Computed values

crystal, case, functional, remark, ¹¹⁵In NQCC (C_Q) [MHz]
amorphous InGaZnO4 cooled from the melt at 270 K/ps, "In atom (bonded to 5 O; 3.70 Å from the defect) at an O vacancy holding two H (charge 0; as two H on metals; the missing O was bonded to 3 Zn; nearest metals Zn at 1.6 Å, Zn at 2.1 Å, Zn at 2.3 Å, Zn at 3.1 Å and In at 3.7 Å)", HSE06 on r²SCAN geometries, "such values missed their lab check, which had only other elements; a learned potential made the glass", -162